Y₃SbO₆ (Ibca); HSE06 hybrid DFT; calculated band gap Eg: 3.18 eV